When the reaction Hacac → acac* + H* (by O-H scission; Hacac = acetylacetone (enol)) on hydroxylated monoclinic ZrO2 (-111) surface with a bridging OH density of 4.5 nm⁻² (1.33 nm² cell) is calculated with HSE06-D3(BJ)//r2SCAN+rVV10 (remark: r2SCAN+rVV10 missed its lab check on barriers; a lower path may exist), the energy barrier with respect to the adsorbed state is 0.11 eV and the apparent barrier (transition state vs. separated reactants) is -1.14 eV.
We ran transition-state theory on ωB97M-V//r2SCAN+rVV10 on (cyclopentadienyl)trimethoxohafnium adsorbed on a full inhibitor layer of bis(dimethylamino)dimethylsilane (bound by SiMe2(NMe2)2 + H* → SiC4H12N* + C2H7N; 2.1 per nm²) on a-SiO2 (4.1 OH/nm²) (1.45 nm² cell) (remark: not checked against measurements; one patch of a glass that a learned potential made; the slab has a lower form; with estimated vibrations) and found that its Arrhenius activation energy of molecular desorption at 250 °C is 0.81 eV, its common logarithm of k_des in s⁻¹ for the molecularly adsorbed species leaving intact at 150 °C is 8.7, its common logarithm of k_des in s⁻¹ for the molecularly adsorbed species leaving intact at 250 °C is 10.5 and its common logarithm of k_des in s⁻¹ for the molecularly adsorbed species leaving intact at 350 °C is 11.8.
When AsOCl3⁺ → AsOCl2⁺ + Cl (gas phase) is calculated with ωB97M-V//ωB97X-D3(BJ) (remark: not checked against measurements), the fragmentation energy at 0 K is 1.88 eV.
When the reaction O-[C4H12NSi]* + MoF6 → O-MoF5* + [C4H12NSi]F at a full inhibitor layer of bis(dimethylamino)dimethylsilane (bound by SiMe2(NMe2)2 + H* → SiC4H12N* + C2H7N; 1.8 per nm²), less one molecule per cell, on a-Al2O3 (7.2 OH/nm²) (1.11 nm² cell) is calculated with optB88-vdW//r2SCAN+rVV10 (remark: not checked against measurements; one patch of a glass that a learned potential made; other bonds change too; the slab has a lower form), the energy of the adsorbed products relative to the separated reactants is -1.57 eV and the ΔE_rxn (separated reactants → separated products) is -0.55 eV.